First-principles data

1. Zr$_2$Ta$_2$Cu [I4/mmm]: DFT-PBEsol K$_0$ 141 GPa
2. Na$_2$La$_2$SSe$_3$ [P3m1]: SevenNet-0+D3(BJ) (machine-learned potential) K$_0$ 35 GPa